DFT results

compound, symmetry, functional, result
Te, Pm-3m, r²SCAN+rVV10, elastic constant (C11) 102 GPa; elastic constant (C12) 35.2 GPa; elastic constant (C44) 1.7 GPa
La8PtGa2, C2/m, r2SCAN, elastic constant (C44) 25.1 GPa; elastic constant (C55) 9.5 GPa; elastic constant (C66) 22.2 GPa; elastic constant (C15) 1.4 GPa; elastic constant (C25) -1.6 GPa; elastic constant (C35) -5.0 GPa
MgFe₂PdO₆, R3, r²SCAN+U, elastic constant (C15) 12.1 GPa
Ba₄Mn₃O₁₀, Cmce, r²SCAN+U, elastic constant (C44) 60.4 GPa; elastic constant (C55) 58.5 GPa; elastic constant (C66) 48.6 GPa